crystal & space group & system & method & remark & result \\
\hline
Rb2PdF6 & Fm-3m & interstitial Rb & HSE06 & further charges may be stable & E(+1/0) - E$_{VBM}$ 3.59 eV; E$_{CBM}$ - E(+1/0) 1.02 eV \\
SrBi2O4 & C2/m & Pb on Bi's site, site 4i at 0.42 0 0.73 & HSE06 & - & E(+1/-1) - E$_{VBM}$ 1.21 eV; E$_{CBM}$ - E(+1/-1) 2.57 eV \\